DFT results

r²SCAN run on InCuPt₂Hf₃Ge₂ (P3m1) finished: B0 = 144 GPa
r²SCAN run on Al₃ZnFeMn₃ (P4mm) finished: B0 = 107 GPa
r²SCAN run on Ni₇Pr (C2/m) finished: B0 = 159 GPa
r2SCAN+rVV10 run on Sn₄As₃ (R-3m) finished: B0 = 55 GPa
r²SCAN run on Re₆C₃N (P-6m2) finished: B0 = 409 GPa
r²SCAN run on CaReO4 (I41/a) finished: B0 = 83 GPa
r²SCAN run on HfMgAs₂ (P-3m1) finished: B0 = 85 GPa
r2SCAN+rVV10 run on Ga₆ZnAu₂Ti₃ (P4/mmm) finished: B0 = 131 GPa
DFT-LDA run on Ti7CdC6H2 (R-3m) finished: B0 = 186 GPa
r2SCAN+rVV10 run on MoSnGdI₇O₂₄ (P1) finished: B0 = 32 GPa
r²SCAN run on RbKCu2Te2 (P-3m1) finished: B0 = 32 GPa
r2SCAN+rVV10 run on SnAg₂Te₃ (Imm2) finished: B0 = 44 GPa
r²SCAN run on KZr4O2N3 (R-3m) finished: B0 = 177 GPa
r²SCAN run on Os₂Re₃Ta₄Lu (P4/mmm) finished: B0 = 258 GPa
r2SCAN+rVV10 run on Ru₂CaO₆ (P-31m) finished: B0 = 116 GPa
r²SCAN run on ZnCo₂Si (P4/mmm) finished: B0 = 197 GPa
r²SCAN run on GaMnGe (P4/nmm) finished: B0 = 76 GPa
r²SCAN run on HgAs2O6 (P-31m) finished: B0 = 146 GPa
r²SCAN run on Hf₂MgLiB₅ (R-3m) finished: B0 = 94 GPa
GGA-PBEsol run on Ba₂Y₂C₅N₁₀ (C2/m) finished: B0 = 65 GPa
GGA-PBEsol run on Fe₂LaP₂ (I4/mmm) finished: B0 = 135 GPa
r²SCAN run on Al₃CoO₆ (R3) finished: B0 = 259 GPa
r²SCAN run on Zn₂Cu₆Os₆Ru₃NiH₂ (P3m1) finished: B0 = 231 GPa
r2SCAN+rVV10 run on Ir₂CsB₂ (Fddd) finished: B0 = 142 GPa